Simulation summary

bcc Fe, substitutional In impurity by PBEsol => site-projected magnetic moment at the solute, μ_solute 0.0 μB, defect-induced magnetic moment change ΔM -3.6 μB
Ni, B interstitial defect, at the global minimum of its migration energy profile by PBEsol => site-projected magnetic moment at the solute, μ_solute 0.0 μB, defect-induced magnetic moment change ΔM -2.5 μB